Formula  Space group  Case  Functional  Remark  a_iso(⁶⁷Zn) [MHz]  Axial component (A∥ − A_iso)/2 of the ⁶⁷Zn hyperfine tensor [MHz]
wurtzite ZnO  P63mc  Mg on Zn's site next to a vacancy of Zn, charge 0, spin 1, about C1 symmetry, nucleus: Zn with 4 O at 1.94 to 2.01 Å, 5.31 Å from the atom with the most spin  PBEsol on HSE06 geometries  the isotropic part lacks core polarization  -7.41  -0.91